Calculated properties

SCAN run on Al3NbMo4 (P4/mmm), -1.5% biaxial strain in the (100) plane finished: theoretical E_gap = 0.00 eV
WC run on CaAuAl (#62) finished: mean density of states in a window of roughly ±0.4 eV centred on EF = 0.450 states/eV per atom
optB88-vdW run on BaZrTi2O7 (#5) (remark: doubtful) finished: reciprocal of the direction-averaged inverse hole effective mass = 2.872 m_0
GGA-PBEsol run on Hf6CrSn2 (#189), +3.6% biaxial strain in the (10-10) plane (remark: doubtful: two programs disagree under PBEsol) finished: extinction coefficient at 589 nm = 2.931
HSE run on RuCo6Ag3 (P3m1), +3.6% uniaxial strain along [1-100] (remark: doubtful) finished: energy difference ΔE with respect to the unstrained lattice = 6.450 meV/atom, axial stress under uniaxial loading (tensile positive) = 4.286 GPa
WC run on IrCoAl2 (#123) finished: net magnetization = 0.04 μ_B/atom
GGA-PBEsol run on Ti2NbGa2 (P4/mbm) finished: elastic tensor component C33 = 148.1 GPa, elastic tensor component C44 = 100.7 GPa, Poisson's ratio (Hill) = 0.300, longitudinal wave speed cL in a polycrystal = 5.827 km/s, transverse sound velocity vt of the polycrystalline aggregate = 3.114 km/s, θD from elastic constants = 411.0 K
GGA-PBEsol run on Mn15Co (Cmmm) (remark: doubtful) finished: enthalpy of formation = -0.01 eV atom⁻¹
r²SCAN run on CuZnInSe3 (Cm) finished: mean atomic volume = 24.0 Å3/atom
r²SCAN+rVV10 run on NiAgCu5 (#160), -1% biaxial strain in the (0001) plane finished: mean density of states in a window of roughly ±0.2 eV centred on EF = 0.417 states/eV per atom
mBJ run on Zn3Pb5S8 (#6) finished: effective mass of electrons = 0.54 m_0
GGA-PBEsol run on Li2YSbS4 (#119) finished: lowest optical phonon frequency at Γ (imaginary shown as negative) = -104.5 cm^-1, spectral reflectance at 589 nm = 16.91 %, index of refraction n for 589 nm light = 2.268, extinction coefficient at 589 nm = 0.488, index of refraction n for 193 nm light = 2.047, extinction coefficient at 193 nm = 1.807
GW (G0W0@r²SCAN) run on In3Al3As4P2 (Cm), at 1.5 GPa finished: theoretical lowest direct bandgap = 1.845 eV
EV93 run on BaCaAl4Se4Te4 (#21), -0.75% uniaxial strain along [010] finished: reciprocal of the direction-averaged inverse hole effective mass = 0.691 m_0
SevenNet-l3i5 (machine-learned potential) run on BaVMnP2 (I-4m2), -0.75% biaxial strain in the (001) plane finished: mean atomic volume = 19.2 Å3/atom
HSE06+D3 run on C6H11AuCl2S3 (P212121) finished: theoretical E_gap = 4.65 eV
GGA-PBEsol run on Tl2Ni3Se4 (#69) (remark: doubtful: it relaxed to a cell whose proportions differ from the given one's by over 8%) finished: mean atomic volume = 21.0 Å3/atom
r²SCAN run on BaAgBr6 (#12) finished: mean density of states in a window of roughly ±0.2 eV centred on EF = 0.350 states/eV per atom
HSE06+D3(BJ) run on Ti2N2BrI (Pmm2) finished: enthalpy of formation = -1.57 eV atom⁻¹
LDA run on C11b Cr2Al (#139) finished: mean density of states in a window of roughly ±0.2 eV centred on EF = 0.828 states/eV per atom, average band velocity magnitude at EF = 2.827 10⁵ m/s
GGA-PBEsol run on Nb3Hf2Ta3C8 (#10) (remark: without LO-TO splitting) finished: maximum zone-center phonon frequency (no LO-TO splitting) = 702 cm^-1
HSE run on Ru4NiAl5 (#12) finished: mean atomic volume = 12.9 Å3/atom
HSE run on Ti4NbMoNi2 (#123) finished: theoretical E_gap = 0.00 eV
r²SCAN run on CaZrSiGeO7 (#1) finished: mean atomic volume = 13.0 Å3/atom
GGA-PBEsol run on CeZnCd (#189) finished: mean atomic volume = 21.8 Å3/atom
MS1 run on TiFe2Cd (#123) (remark: doubtful) finished: net magnetization = 0.79 μ_B/atom
TASK run on Ti2Pt3 (#63), +1.6% uniaxial strain along [001] finished: theoretical E_gap = 0.00 eV
rev-vdW-DF2 run on 1T-titanium ditelluride (#164) finished: mean density of states in a window of roughly ±0.2 eV centred on EF = 0.501 states/eV per atom, average band velocity magnitude at EF = 4.143 10⁵ m/s, Voigt–Reuss–Hill shear modulus = 23.08 GPa, Hill-averaged Young's modulus = 56.82 GPa, elastic tensor component C11 = 83.09 GPa, elastic tensor component C12 = 21.37 GPa
r²SCAN run on Cs2NaBi (#194) finished: elastic tensor component C33 = 14.80 GPa, elastic tensor component C44 = 6.80 GPa, Poisson's ratio (Hill) = 0.243, longitudinal wave speed cL in a polycrystal = 2.126 km/s, transverse sound velocity vt of the polycrystalline aggregate = 1.238 km/s, θD from elastic constants = 112.3 K
PET-MAD-S 1.6 (machine-learned potential) run on Mg2Ge2PSb3 (#5) finished: enthalpy of formation = -0.17 eV atom⁻¹
r²SCAN run on UNi4Sn (#216) finished: net magnetization = 0.39 μ_B/atom
PET-OMat-S (machine-learned potential) run on Fe2Hf3Si4 (#12) finished: mean atomic volume = 15.1 Å3/atom